Computed values

| crystal | space group | system | expt. | method | remark | result |
|---|---|---|---|---|---|---|
| NaCu2Ag3Cl6 | C2 | - | - | TM | - | hole mass (harmonic mean over directions) 1.498 m_e |
| SnZnSe₂ | R3m | 1 GPa | - | DFT (LDA) | - | lowest optical phonon at the zone centre (negative if imaginary) 39.08 cm⁻¹ |
| BaPt₃B₂ | P6/mmm | using the BaRh₃B₂ cell parameters | - | DFT-PBEsol | - | resistivity times mean free path, ρλ (along c) 9.673 10⁻¹⁶ Ω m² |
| K₂PbSnCl₆ | R3 | - | - | DFT-PBEsol | - | energy of formation -1.49 eV per atom |
| TaTiWMo | P4mm | - | - | PET-OMat-S (machine-learned potential) | - | bulk modulus 195 GPa |
| WNbGeSi₃ | Cm | - | - | PET-OMAD-S (machine-learned potential) | - | energy of formation -0.43 eV per atom |
| YMo₂B₆ | P6/mmm | - | - | DFT-r2SCAN | - | volume 9.6 Å³ per atom |
| K₄Cu₃Ag | Pmm2 | - | - | DFT-PBEsol | - | energy of formation 0.35 eV per atom |
| ordered Mg₀.₇₅Cd₀.₂₅O | Cmmm | - | - | PBEsol+D3 | doubtful: it includes the strain energy of another functional's geometry | energy of formation -2.44 eV per atom |
| HP-Bi₂O₃ | - | +0.8% biaxial strain parallel to (0001) | unstrained Bi2O3 (phase not stated): band gap = 2.8 eV (300 K, direct) | DFT-HSE06 | - | theoretical band gap 2.74 eV |
| TiMoSi₄C₆ | Pmm2 | - | - | DFT-HSE06 | - | energy of formation -0.06 eV per atom |
| ordered Mg₀.₂Cd₀.₂Zn₀.₆Te | R3m | - | - | DFT-PBEsol | - | theoretical smallest direct gap 1.062 eV |